{"compound": "MoIrSi", "space_group": "Pnma", "method": "optB86b-vdW", "density of states within about 0.4 eV of the Fermi level [states/eV per atom]": 0.709}